First-principles data

trigonal In8AsP3Sb4 (P3m1, No. 156) was studied in PET-OMAD-S (machine-learned potential), where its energy of formation equals -0.09 eV/atom.
the (010) orthorhombic FeNiGe2 surface (Pmn2_1, No. 31) (slab thickness = 5.5 Å) was studied in GGA-PBEsol (remark: doubtful), where its mean distance to the nearest neighbour equals 2.366 Å, its distance between the film's outermost nuclei equals 4.799 Å and its shortest distance between two atoms equals 2.335 Å.
monoclinic ZnPS3 (C2/m, No. 12) was studied in PBE+D3(BJ), where its volume equals 19.3 Å³/atom.
In experiments on HfO2 (phase not stated), the electron affinity is 2.5 eV. Within GGA-PBE, the (001) rutile hafnium(IV) oxide surface (slab thickness = 9.6 Å) is found to have an electron affinity of 2.07 eV.
Within GGA-PBE, the (010) orthorhombic PtNiGe2 surface (Pmc2_1, No. 26) (slab thickness = 6.1 Å) is found to have a mean distance to the nearest neighbour of 2.418 Å, a distance between the film's outermost nuclei of 4.613 Å and a shortest distance between two atoms of 2.404 Å.
A neutral S-on-Se antisite in hexagonal TaMoS2Se2 (P-6m2, No. 187) (simulation box of 24 atoms) was studied in SCAN (remark: doubtful), where its density of states within about 0.4 eV of the Fermi level equals 0.369 states/eV per atom.
Within LAK, trigonal Al2Cu (P-3m1, No. 164) is found to have a density of states within about 0.4 eV of the Fermi level of 0.244 states/eV per atom.
A neutral Ge-on-Sn antisite in trigonal SnSi2Ge3 (P3m1, No. 156) (simulation box of 24 atoms) was studied in GGA-PBEsol, where its density of states within about 0.4 eV of the Fermi level equals 0.079 states/eV per atom.
Within PBE0@PBE, the (0001) alpha-gallium sesquioxide surface (slab thickness = 9.1 Å) is found to have an ionization energy of 8.56 eV.
the (0001) 4H-germanium surface (P6_3/mmc, No. 194) (13.2 Å slab, dangling bonds saturated with H) was studied in PET-OMAD-S (machine-learned potential), where its surface energy relative to the bulk and H2 molecules equals 0.272 J/m².
Within DFT-LDA, a neutral Ru-on-Sc antisite in ScRu (R-3m) (under +2% of biaxial strain in the (111) plane, 32-atom cell) is found to have a density of states within about 0.4 eV of the Fermi level of 0.815 states/eV per atom.
triclinic Sc2Sb4Se6Te3 (P1, No. 1) was studied in DFT-LDA, where its calculated widest gap near the Fermi level equals 0.513 eV and its calculated gap between filled and empty levels equals 0.513 eV.
In the lab, SnO2 (P42/mnm) shows an electron affinity of 4.3 eV. Within r²SCAN, the (100) tetragonal rutile tin(IV) oxide surface (slab thickness = 11.9 Å) is found to have an electron affinity of 6.38 eV.
monoclinic Bi2Sb4Te9 (C2/m, No. 12) was studied in DFT-LDA (remark: doubtful: it includes the strain energy of another functional's geometry), where its energy of formation equals -0.15 eV/atom.
tetragonal Ba3Sr3PbSnO2 (P-4m2, No. 115) was studied in DFT-LDA, where its energy of mixing from Sr6PbSnO2 and Ba6PbSnO2 in the P4/mmm structure equals 19.89 meV/atom.
The (10-10) surface of PdCrSb2 (P-3m1) (14.1 Å film) was studied in GGA-PBEsol, where its density of states within about 0.2 eV of the Fermi level equals 0.568 states/eV per atom, its spin polarisation near the Fermi level equals 11.44 % and its largest spin moment on one atom equals 3.046 μB.
Within GGA-PBE, a neutral N vacancy defect (site 2 of 3) in hexagonal HfZr5N6 (P-6m2, No. 187) (simulation box of 36 atoms) is found to have a mean outward shift of the defect site's first shell of neighbours of 0.042 Å and a largest shift of a host atom of 0.087 Å.
cubic ordered Na0.75Li0.25Cl (P-43m, No. 215) was studied in GGA-PBE, where its static permittivity equals 4.1.
Within GGA-PBE, Ti2TaNbO8 (Immm) (remark: doubtful: it includes the strain energy of another functional's geometry) is found to have an energy of mixing from TiTaO4 and TiNbO4 in the Cmmm structure of -2.957 meV/atom.
Within GGA-PBEsol, the (10-10) L11 NiCu surface (slab thickness = 5.0 Å) (remark: doubtful) is found to have a largest spin moment on one atom of 0.565 μB.
Within PBEsol+D3(BJ), a neutral C vacancy defect (site 2 of 3) in monoclinic Si5C3 (Pm, No. 6) (simulation box of 32 atoms) is found to have a density of states within about 0.4 eV of the Fermi level of 0.152 states/eV per atom.
An atomically thin sheet of ordered SnS1.5Se0.5 was studied in HSE, where its ionization energy equals 6.69 eV.
Within PBE+D3(BJ), an Au dopant on a Pb site in tetragonal La2PbS4 (I-42d, No. 122) (substitution level 1/4) is found to have a calculated widest gap near the Fermi level of 1.445 eV and a calculated gap between filled and empty levels of 0.000 eV.
the (11-20) rhombohedral Cu5Zn2 surface (R-3m, No. 166) (slab thickness = 3.9 Å) was studied in GGA-PBEsol (remark: doubtful: it includes the strain energy of another functional's geometry), where its surface energy equals 2.11 J/m2.